At the an optimally tuned hybrid (PBE-based) level, hexagonal Y2O2S (P-3m1) shows a tuned fraction of short-range exact exchange of 33.5 % and a spatial spread of the Wannier orbital on which the hybrid functional is tuned of 2.14 Å².
According to an optimally tuned hybrid (PBE-based), magnesium indium telluride (MgIn2Te4) (I-4) has a tuned fraction of short-range exact exchange of 32.6 % and a spatial spread of the Wannier orbital on which the hybrid functional is tuned of 3.09 Å².
According to an optimally tuned hybrid (PBE-based), LuAgF4 (P-6) has a tuned fraction of short-range exact exchange of 48.0 % and a spatial spread of the Wannier orbital on which the hybrid functional is tuned of 1.53 Å².
According to an optimally tuned hybrid (PBE-based), NaAl3P2Se2 (P-4m2) has a tuned fraction of short-range exact exchange of 41.8 % and a spatial spread of the Wannier orbital on which the hybrid functional is tuned of 2.15 Å².
At the an optimally tuned hybrid (PBE-based) level, B2 thallium chloride shows a tuned fraction of short-range exact exchange of 35.8 % and a spatial spread of the Wannier orbital on which the hybrid functional is tuned of 1.82 Å².
At the an optimally tuned hybrid (PBE-based) level, RbTl3InF7 (P1) shows a tuned fraction of short-range exact exchange of 59.6 % and a spatial spread of the Wannier orbital on which the hybrid functional is tuned of 2.56 Å².
According to an optimally tuned hybrid (PBE-based), Cs2NaBiCl6 (Fm-3m) has a tuned fraction of short-range exact exchange of 42.0 % and a spatial spread of the Wannier orbital on which the hybrid functional is tuned of 8.50 Å².
According to an optimally tuned hybrid (PBE-based), LaZnNTe (Pna21) has a tuned fraction of short-range exact exchange of 32.2 % and a spatial spread of the Wannier orbital on which the hybrid functional is tuned of 3.48 Å².
At the an optimally tuned hybrid (PBE-based) level, BaSrThO4 (Cmc21) shows a tuned fraction of short-range exact exchange of 25.2 % and a spatial spread of the Wannier orbital on which the hybrid functional is tuned of 1.52 Å².
At the an optimally tuned hybrid (PBE-based) level, MgZnBe4N4 (R3m) shows a tuned fraction of short-range exact exchange of 26.9 % and a spatial spread of the Wannier orbital on which the hybrid functional is tuned of 1.22 Å².
At the an optimally tuned hybrid (PBE-based) level, Cs2RbCl3 (P-3m1) shows a tuned fraction of short-range exact exchange of 47.1 % and a spatial spread of the Wannier orbital on which the hybrid functional is tuned of 2.02 Å².
According to an optimally tuned hybrid (PBE-based), Pt3S2Cl2 (Immm) has a tuned fraction of short-range exact exchange of 23.1 % and a spatial spread of the Wannier orbital on which the hybrid functional is tuned of 1.41 Å².